Computed values

formula  space group  method  result
MgO3Sn  Cmcm  GGA-PBEsol  softest optical mode frequency at q = 0 (negative if unstable) -66.03 cm-1; average high-frequency dielectric constant 4.257; mean long-wavelength refractive index 2.063
Br2Cl4Cs2Hf  C2/m  HSE  formation energy from the elements -2.1 eV/atom